Within r2SCAN+rVV10, HfZrNi4 in F-43m, #216 is found to have a mean density of states in a window of roughly ±0.4 eV centred on E_F of 0.802 states/eV per atom.